Simulation summary

We ran GGA-PBEsol on Cu substituting for Al at the coincidence interface of Al-terminated θ-CuAl2(001) with Ta-terminated WC-type TaN(0001) (one antisite atom per 1.08 nm², matched at 3:15 surface cells, rotated by 15°, TaN strained by 0.1% and -3.7%) (remark: the same calculation in r2SCAN missed its lab check; an idealized interface, with no sites tried inside the TaN; the conductor would break within itself first; the fracture surfaces are metastable) and found that its Rice–Wang ΔW_sep per antisite atom, antisite on the CuAl2 fracture surface (negative = embrittling) is -0.57 eV.